| Crystal | Space group | Functional | Result |
|---|---|---|---|
| Pd$_4$Au$_2$Zn$_3$ | C2/m | DFT-r2SCAN | ħω_p (intraband, unscreened) 6.78 eV; minimum unscreened plasma energy over polarizations 6.50 eV; localised surface plasmon Q factor (−ε$_1$/ε$_2$) for 633 nm light 0.69; solar-weighted absorptance of an optically thick sample 30 %; visible transmittance T$_{vis}$ at a film thickness of 10 nm 34 %; width of the hyperbolic frequency range 0.00 eV |
| Ho$_4$NiB$_{14}$ | P4/mnc | DFT-r2SCAN | ħω_p (intraband, unscreened) 2.46 eV; minimum unscreened plasma energy over polarizations 2.22 eV; lowest plasmon frequency 19.62 eV; solar-weighted absorptance of an optically thick sample 50 %; visible transmittance T$_{vis}$ at a film thickness of 10 nm 39 %; width of the hyperbolic frequency range 0.00 eV |
| Ta$_3$SiN$_4$ | Pm$\bar{3}$m | DFT-r2SCAN | ħω_p (intraband, unscreened) 8.97 eV; lowest plasmon frequency 21.76 eV; localised surface plasmon Q factor (−ε$_1$/ε$_2$) for 633 nm light 0.93; solar-weighted absorptance of an optically thick sample 22 %; visible transmittance T$_{vis}$ at a film thickness of 10 nm 24 %; average interband ε₂ between 800 and 2500 nm 25 |
| In3Ga12Sn | P4/mmm | DFT-r2SCAN | ħω_p (intraband, unscreened) 8.80 eV; minimum unscreened plasma energy over polarizations 6.96 eV; lowest plasmon frequency 12.94 eV; localised surface plasmon Q factor (−ε$_1$/ε$_2$) for 633 nm light 2.0; solar-weighted absorptance of an optically thick sample 10 %; visible transmittance T$_{vis}$ at a film thickness of 10 nm 9 % |
| IrZn$_2$Ga | P6$_3$/mmc | DFT-r2SCAN | ħω_p (intraband, unscreened) 5.82 eV; minimum unscreened plasma energy over polarizations 4.79 eV; lowest plasmon frequency 16.55 eV; solar-weighted absorptance of an optically thick sample 40 %; visible transmittance T$_{vis}$ at a film thickness of 10 nm 32 %; width of the hyperbolic frequency range 0.00 eV |
| Ca$_3$Au$_9$Sn$_2$ | Immm | DFT-r2SCAN | ħω_p (intraband, unscreened) 4.30 eV; minimum unscreened plasma energy over polarizations 3.74 eV; lowest plasmon frequency 11.28 eV; localised surface plasmon Q factor (−ε$_1$/ε$_2$) for 633 nm light 0.90; solar-weighted absorptance of an optically thick sample 30 %; visible transmittance T$_{vis}$ at a film thickness of 10 nm 30 % |
| CaPtSb | Pnma | DFT-r2SCAN | ħω_p (intraband, unscreened) 3.89 eV; minimum unscreened plasma energy over polarizations 3.22 eV; lowest plasmon frequency 13.74 eV; solar-weighted absorptance of an optically thick sample 53 %; visible transmittance T$_{vis}$ at a film thickness of 10 nm 38 %; width of the hyperbolic frequency range 0.00 eV |
| LaYGe | I4/mmm | DFT-r2SCAN | ħω_p (intraband, unscreened) 2.30 eV; minimum unscreened plasma energy over polarizations 1.15 eV; lowest plasmon frequency 13.18 eV; solar-weighted absorptance of an optically thick sample 53 %; visible transmittance T$_{vis}$ at a film thickness of 10 nm 31 %; width of the hyperbolic frequency range 0.00 eV |
| Sc5ZrAl6 | Immm | DFT-r2SCAN | ħω_p (intraband, unscreened) 2.87 eV; minimum unscreened plasma energy over polarizations 2.51 eV; lowest plasmon frequency 14.86 eV; localised surface plasmon Q factor (−ε$_1$/ε$_2$) for 633 nm light 0.00; solar-weighted absorptance of an optically thick sample 43 %; visible transmittance T$_{vis}$ at a film thickness of 10 nm 17 % |
| V$_2$MoCr | R$\bar{3}$m | DFT-r2SCAN | ħω_p (intraband, unscreened) 5.19 eV; minimum unscreened plasma energy over polarizations 4.81 eV; lowest plasmon frequency 10.82 eV; solar-weighted absorptance of an optically thick sample 36 %; visible transmittance T$_{vis}$ at a film thickness of 10 nm 13 %; width of the hyperbolic frequency range 0.00 eV |
| ThCd$_2$ | P6/mmm | DFT-r2SCAN | ħω_p (intraband, unscreened) 5.14 eV; minimum unscreened plasma energy over polarizations 3.45 eV; lowest plasmon frequency 12.66 eV; localised surface plasmon Q factor (−ε$_1$/ε$_2$) for 633 nm light 0.46; solar-weighted absorptance of an optically thick sample 33 %; visible transmittance T$_{vis}$ at a film thickness of 10 nm 19 % |
| YZrGa | P4/nmm | DFT-r2SCAN | ħω_p (intraband, unscreened) 3.02 eV; minimum unscreened plasma energy over polarizations 2.35 eV; lowest plasmon frequency 14.14 eV; localised surface plasmon Q factor (−ε$_1$/ε$_2$) for 633 nm light 0.28; solar-weighted absorptance of an optically thick sample 45 %; visible transmittance T$_{vis}$ at a film thickness of 10 nm 33 % |
| Sr$_2$Pt$_3$GaSi$_4$ | P$\bar{4}$m2 | DFT-r2SCAN | ħω_p (intraband, unscreened) 5.13 eV; minimum unscreened plasma energy over polarizations 3.22 eV; lowest plasmon frequency 15.77 eV; localised surface plasmon Q factor (−ε$_1$/ε$_2$) for 633 nm light 0.51; solar-weighted absorptance of an optically thick sample 38 %; visible transmittance T$_{vis}$ at a film thickness of 10 nm 33 % |
| Sc$_4$MgRh$_2$Ga | R$\bar{3}$m | DFT-r2SCAN | ħω_p (intraband, unscreened) 3.38 eV; minimum unscreened plasma energy over polarizations 3.11 eV; lowest plasmon frequency 13.07 eV; solar-weighted absorptance of an optically thick sample 46 %; visible transmittance T$_{vis}$ at a film thickness of 10 nm 43 %; width of the hyperbolic frequency range 0.00 eV |
| Mo3NiPtN | P213 | DFT-r2SCAN | ħω_p (intraband, unscreened) 1.40 eV; solar-weighted absorptance of an optically thick sample 35 %; visible transmittance T$_{vis}$ at a film thickness of 10 nm 10 %; average interband ε₂ between 800 and 2500 nm 64 |
| Y$_2$AuGe$_3$ | Fmmm | DFT-r2SCAN | ħω_p (intraband, unscreened) 3.14 eV; minimum unscreened plasma energy over polarizations 2.62 eV; lowest plasmon frequency 15.30 eV; solar-weighted absorptance of an optically thick sample 45 %; visible transmittance T$_{vis}$ at a film thickness of 10 nm 20 %; width of the hyperbolic frequency range 0.00 eV |